First-principles data

crystal; system; theory; remark; result
the reaction SiH4* → SiH3* + H* on Co/Si-terminated CoSi(100) precovered with 3.2 Me-amd per nm²; 1.56 nm² cell, Me-amd: N,N'-dimethylacetamidinate; RPBE//rev-vdW-DF2; the layer has a lower arrangement that the search missed; transition-state level on the energy profile, with the gas-phase reactant as zero 0.71 eV
the reaction (CH3)2NNH2* → N(CH3)2* + NH2* on Ru(0001) precovered with 4.9 C2H5 per nm²; 1.02 nm² cell; r2SCAN+rVV10//rev-vdW-DF2; "the same calculation in rev-vdW-DF2 missed its lab check on clean surfaces' barriers; the layer has a lower arrangement that the search missed; the barrier may be too high, as the path starts above the reactants' lowest state; the search may have missed a lower arrangement of the layer; any barrier to entering the layer is left out"; transition-state level on the energy profile, with the gas-phase reactant as zero -0.25 eV
elementary step Si₃H₈(ads) → SiH₃SiHSiH₃(ads) + H(ads) on PF₃-precovered (2.9 nm⁻²) δ-Ni₂Si(100) with Ni termination, indexed in the b < a < c setting; 1.05 nm² surface supercell; r2SCAN+rVV10//rev-vdW-DF2; "the same calculation in rev-vdW-DF2 missed its lab check on clean surfaces' barriers; the layer rearranges into a higher form than its reference, and a lower one may exist"; "transition-state level on the energy profile, with the gas-phase reactant as zero -3.36 eV; transition-state destabilization relative to the clean surface, both energies referenced to the gas (positive = less stable) 0.07 eV"
BH₃(ads) → BH₂(ads) + H(ads) on Ir(211) at a F precoverage of 14.6 nm⁻²; 1.09 nm² surface supercell; r2SCAN+rVV10//rev-vdW-DF2; "the same calculation in rev-vdW-DF2 missed its lab check on clean surfaces' barriers; the layer has a lower arrangement that the search missed; the barrier may be far too high, as the path may not begin at the reactant's lowest pose; the saddle has no imaginary mode on a rigid slab; the layer rearranges into a higher form than its reference, and a lower one may exist; any barrier to entering the layer is left out; the saddle is mainly another motion than the bond's breaking"; transition-state level on the energy profile, with the gas-phase reactant as zero -1.98 eV
reaction Ru(acac)2(CO)2* → Ru(CH3C(O)CC(CH3)O)(acac)(CO)2* + H* on Al-terminated RuAl(100) precovered with 14.9 Al per nm²; 1.61 nm² cell, acac: acetylacetonate; RPBE//rev-vdW-DF2; the layer is metastable; transition-state level on the energy profile, with the gas-phase reactant as zero 2.20 eV
reaction MoCp(CO)2(NO)* → MoCp(CO)(NO)* + CO* on Mo(110) precovered with 6.8 O per nm²; 1.75 nm² surface supercell; RPBE//rev-vdW-DF2; the barrier may be too high, as the path starts above the reactants' lowest state; "transition-state level on the energy profile, with the gas-phase reactant as zero -1.59 eV; transition-state destabilization relative to the clean surface, both energies referenced to the gas (positive = less stable) 1.33 eV"
reaction Rh(EtCp)(cod)* → Rh(cyclo[C(CHCH3)CHCHCHCH])(cod)* + H* on Rh(111) precovered with 7.6 O per nm²; 1.57 nm² cell, cod: 1,5-cyclooctadiene; r2SCAN+rVV10//rev-vdW-DF2; "the same calculation in rev-vdW-DF2 missed its lab check on clean surfaces' barriers; the layer has a lower arrangement that the search missed; the layer rearranges into a higher form than its reference, and a lower one may exist; the search may have missed a lower arrangement of the layer; any barrier to entering the layer is left out; the slab's lower magnetic state isn't used"; transition-state level on the energy profile, with the gas-phase reactant as zero -1.15 eV
formation of SiH₃SiH₂SiH₂* and H* from Si₃H₈* on the Ni/Si-terminated NiSi(111) slab with PF₃ preadsorbed at a surface density of 2.6 nm⁻²; 1.16 nm² surface supercell; r2SCAN+rVV10//rev-vdW-DF2; "the same calculation in rev-vdW-DF2 missed its lab check on clean surfaces' barriers; any barrier to entering the layer is left out"; transition-state level on the energy profile, with the gas-phase reactant as zero -0.38 eV
elementary step *Si₃H₈ → *SiH₃SiHSiH₃ + *H on Si-terminated C54-TiSi₂(111) in the presence of 10.3 preadsorbed CH₃ per nm²; 1.36 nm² surface supercell; optB88-vdW//rev-vdW-DF2; "the same calculation in rev-vdW-DF2 missed its lab check on clean surfaces' barriers; the layer has a lower arrangement that the search missed; the surface itself rearranges; the layer rearranges into a lower form than its reference; may include a further rebuilding of the surface; the barrier may be too low, as DFT didn't follow the whole path"; transition-state level on the energy profile, with the gas-phase reactant as zero 1.16 eV
reaction Mo(C6H6)2* → Mo(cyclo[CCHCHCHCHCH])(C6H6)* + H* on Si-terminated tetragonal MoSi2(112) precovered with 19.4 Mo per nm²; 1.65 nm² surface supercell; optB88-vdW//rev-vdW-DF2; "the same calculation in rev-vdW-DF2 missed its lab check on clean surfaces' barriers; the barrier may be far too high, as the path may not begin at the reactant's lowest pose; the surface itself rearranges"; transition-state level on the energy profile, with the gas-phase reactant as zero -4.73 eV
splitting of surface-bound HI into surface-bound H and I on (112)-oriented, Si-terminated tetragonal WSi₂ predosed with fluorine to a surface density of 14.5 atoms/nm²; 1.24 nm² surface supercell; RPBE//rev-vdW-DF2; "the layer has a lower arrangement that the search missed; the surface itself rearranges; counts from the reactant's rearranged layer; the top may be too high, as its layer is in a higher form than the reactant's; may include a further rebuilding of the surface"; "transition-state level on the energy profile, with the gas-phase reactant as zero 1.38 eV; transition-state destabilization relative to the clean surface, both energies referenced to the gas (positive = less stable) 1.27 eV"